r2SCAN+rVV10 run on clean Cu(111), reaction Ru(tmm)(CO)3 → Ru(CO)3* + tmm* (Ru(tmm)(CO)3 = tricarbonyl(trimethylenemethane)ruthenium) at a full inhibitor layer of benzenethiol (bound by PhSH → C6H5S* + ½ H2; 5.4 per nm²), less one molecule per cell,, 1.48 nm² supercell (remark: not checked against measurements; a lower path may exist; includes a rearrangement of the surface; the inhibitors move aside, over an unknown barrier; the top may be a constrained point on the way into the layer) finished: transition-state energy referenced to the reactants at infinite separation = 3.75 eV, shift of the transition-state energy by the inhibitor, inhibited less uninhibited surface, each at its best site = 4.29 eV
optB88-vdW//r2SCAN+rVV10 run on methyl-terminated amorphous SiO₂ with residual OH (2.8 Si-CH₃ and 1.4 OH per nm²), a model of SiOCH, reaction O-H* + Ru(tmm)(CO)3 → O-Ru(CO)3(tmm·H)* (Ru(tmm)(CO)3 = tricarbonyl(trimethylenemethane)ruthenium) at a full inhibitor layer of pivalic acid (bound by tBuCOOH + OH* → C5H9O2* + H2O; 0.7 per nm²), 1.45 nm² supercell (remark: not checked against measurements; one patch of a glass that a learned potential made; the slab may have a lower form) finished: transition-state energy referenced to the reactants at infinite separation = 0.65 eV, activation energy from the adsorbed state = 1.40 eV, shift of the transition-state energy by the inhibitor, inhibited less uninhibited surface, each at its best site = 0.42 eV, reaction energy before product desorption, relative to the separated reactants = -0.39 eV
r2SCAN+rVV10 run on bare Ru(0001), reaction RuO4 → RuO3* + O* at a full inhibitor layer of hexafluoroacetylacetone (enol) (bound by Hhfac → C5HO2F6* + ½ H2; 2.5 per nm²), less one molecule per cell,, 1.57 nm² cell (remark: not checked against measurements; from a constrained structure, not a true saddle; the inhibitors move aside, over an unknown barrier) finished: transition-state energy referenced to the reactants at infinite separation = -4.28 eV, activation energy from the adsorbed state = 0.38 eV, shift of the transition-state energy by the inhibitor, inhibited less uninhibited surface, each at its best site = 0.98 eV
HSE06-D3(BJ)//r2SCAN+rVV10 run on amorphous Si₃N₄ surface with 4.3 NH₂ nm⁻² and 4.3 NH nm⁻², reaction Mo(CO)6 → MoC6O6(NH2)* (in which the surface's Si-N bond parts, with what it took from the surface in brackets) at a full inhibitor layer of benzotriazole (bound by benzotriazole + NH2* → C6H4N3* + NH3; 3.4 per nm²), less one molecule per cell,, 1.16 nm² supercell (remark: not checked against measurements; from a constrained structure, not a true saddle; its edge-sharing tetrahedra may be unusually reactive; one patch of a glass that a learned potential made; the slab has a lower form) finished: transition-state energy referenced to the reactants at infinite separation = 3.01 eV, activation energy from the adsorbed state = 3.76 eV, shift of the transition-state energy by the inhibitor, inhibited less uninhibited surface, each at its best site = 2.13 eV
HSE06-D3(BJ)//r2SCAN+rVV10 run on amorphous Al₂O₃ with 7.2 OH/nm², reaction O-H* + HfCl4 → O-HfCl3* + HCl at a full inhibitor layer of acetic acid (bound by AcOH + OH* → C2H3O2* + H2O; 5.4 per nm²), less one molecule per cell,, 1.11 nm² supercell (remark: not checked against measurements; one patch of a glass that a learned potential made; the reference layer relaxed to a lower form; the slab has a lower form) finished: transition-state energy referenced to the reactants at infinite separation = 0.13 eV, activation energy from the adsorbed state = 1.93 eV, shift of the transition-state energy by the inhibitor, inhibited less uninhibited surface, each at its best site = 2.01 eV, overall reaction energy, separated reactants to separated products = -0.48 eV
r2SCAN+rVV10 run on bare W(110), reaction [CH3S]* + Mo(CO)6 → [CH3S]Mo(CO)5* + CO at a full inhibitor layer of methanethiol (bound by MeSH → CH3S* + ½ H2; 8.1 per nm²), 1.48 nm² cell (remark: not checked against measurements; a higher saddle may lie on the way; from a constrained structure, not a true saddle) finished: transition-state energy referenced to the reactants at infinite separation = 2.51 eV, activation energy from the adsorbed state = 2.95 eV
rev-vdW-DF2//r2SCAN+rVV10 run on clean (100) surface of TiN, reaction Mo(NtBu)2(NMe2)2 → Mo(NtBu)2(NMe2)* + NMe2* (Mo(NtBu)2(NMe2)2 = bis(tert-butylimido)bis(dimethylamido)molybdenum) at a full inhibitor layer of butylphosphonic acid (bound by BuPO3H2 → PC4H10O3* + ½ H2; 5.6 per nm²), 1.78 nm² supercell (remark: not checked against measurements; a surface atom is drawn up, over an unknown barrier; from a constrained structure, not a true saddle; its electronic state is in doubt; the inhibitors move aside, over an unknown barrier) finished: transition-state energy referenced to the reactants at infinite separation = 9.20 eV, activation energy from the adsorbed state = 9.72 eV, shift of the transition-state energy by the inhibitor, inhibited less uninhibited surface, each at its best site = 11.38 eV